β-WB
functional: DFT-r2SCAN
density of states within about 0.4 eV of the Fermi level: 0.353 states/eV per atom

C15 YRh2
functional: DFT (LDA)
density of states within about 0.4 eV of the Fermi level: 0.696 states/eV per atom

B1 TaC
functional: optB88-vdW
density of states within about 0.4 eV of the Fermi level: 0.310 states/eV per atom

Ta2NbGe6 (space group C222)
functional: DFT-PBEsol
density of states within about 0.4 eV of the Fermi level: 0.342 states/eV per atom

tetragonal NbCoNiSi2 (space group I-4m2)
functional: DFT-PBEsol
density of states within about 0.4 eV of the Fermi level: 0.637 states/eV per atom
spin polarisation near the Fermi level: 3.20 %
largest spin moment on one atom: 0.186 μB

TaNbMoSi6 (space group P2), neutral Nb vacancy, 36-atom cell
functional: DFT (LDA)
density of states within about 0.4 eV of the Fermi level: 0.305 states/eV per atom

tetragonal Zr3TiN4 (space group P4/mmm), at a (001) biaxial strain of +0.75%
functional: DFT-PBEsol
density of states within about 0.4 eV of the Fermi level: 0.392 states/eV per atom

PbSi5Ge6 (space group P3m1), Bi substituting for Ge (site 2 of 6), 1 in 18
functional: AM05
density of states within about 0.4 eV of the Fermi level: 0.206 states/eV per atom

tetragonal FeSe (space group P4/nmm)
functional: DFT-PBE
remark: doubtful
density of states within about 0.4 eV of the Fermi level: 0.802 states/eV per atom

orthorhombic EuAg4Au (space group Cmmm)
functional: DFT-PBEsol
remark: doubtful
density of states within about 0.4 eV of the Fermi level: 1.042 states/eV per atom
spin polarisation near the Fermi level: 59.71 %

tetragonal Mo5B2Si (space group I4/mcm), Cr substitutional on Mo (CrMo) (4-fold site), x_Cr = 10%
functional: DFT-PBEsol
density of states within about 0.4 eV of the Fermi level: 0.662 states/eV per atom

cubic MgAl2 (space group Fd-3m)
functional: SCAN
density of states within about 0.4 eV of the Fermi level: 0.386 states/eV per atom

orthorhombic Ni2Si, neutral Ni vacancy (VNi) (site 1 of 2), 24 atoms per supercell
functional: DFT-PBEsol
density of states within about 0.4 eV of the Fermi level: 0.416 states/eV per atom

trigonal HfTa2C3 (space group P-3m1)
functional: DFT-r2SCAN
density of states within about 0.4 eV of the Fermi level: 0.266 states/eV per atom

hexagonal Hf9Zr (space group P-6m2), neutral Zr vacancy (VZr), 40 atoms per supercell
functional: DFT-PBE
density of states within about 0.4 eV of the Fermi level: 0.919 states/eV per atom

rhombohedral In2CTe (space group R3m), Cl substitutional on Te (ClTe), 1-in-7 replacement
functional: PBE+D4
remark: doubtful
density of states within about 0.4 eV of the Fermi level: 0.149 states/eV per atom

TlTi5Se8 (space group C2/m)
functional: GFN1-xTB (tight binding)
remark: doubtful: it relaxed to a cell whose proportions differ from the given one's by over 8%
density of states within about 0.4 eV of the Fermi level: 1.698 states/eV per atom

orthorhombic ZrTiSi2 (space group Pmn21)
functional: DFT-PBE
density of states within about 0.4 eV of the Fermi level: 0.382 states/eV per atom

TaPbS2 (space group P63/mmc), Sb substituting for Pb, 1 in 8
functional: MS2
remark: doubtful
density of states within about 0.4 eV of the Fermi level: 0.336 states/eV per atom

monoclinic Ta3Nb5N8 (space group Pm)
functional: DFT-PBEsol
density of states within about 0.4 eV of the Fermi level: 0.191 states/eV per atom

rhombohedral TiTaCN (space group R3m), S substitutional on N (SN), 1-in-7 replacement
functional: DFT-r2SCAN
density of states within about 0.4 eV of the Fermi level: 0.336 states/eV per atom

hexagonal Ag2O (space group P-3m1), Hg substituting for Ag, 1 in 18
functional: r2SCAN+D3(BJ)
density of states within about 0.4 eV of the Fermi level: 0.497 states/eV per atom

hexagonal ScRuP (space group P-62m), neutral P vacancy (VP) (next to 3 Ru and 6 Sc), 27 atoms per supercell
functional: DFT-PBE
density of states within about 0.4 eV of the Fermi level: 0.501 states/eV per atom

Nb3S4 (space group P63/m), Cl substituting for S (6-fold site), 1 in 16
functional: GFN1-xTB (tight binding)
density of states within about 0.4 eV of the Fermi level: 0.719 states/eV per atom